DFT results

At the DFT-PBE level, beta-Sn3N4 [P63/m] shows a ΔE$_f$ of 0.30 eV atom⁻¹.

At the r2SCAN+D3(BJ) level, a 2D sheet of Mo$_3$Se$_5$Te [Cm] (1L nanosheet) shows a ΔE$_f$ of -0.58 eV atom⁻¹.

According to DFT-PBE, ordered Sn$_{0.5}$Ge$_{0.5}$O$_2$ [Pmn2$_1$] has a ΔE$_f$ of -1.53 eV atom⁻¹.

According to MACE-MPA-0 (machine-learned potential), Ga$_2$AlAs$_3$ [Cc] has a ΔE$_f$ of -0.40 eV atom⁻¹.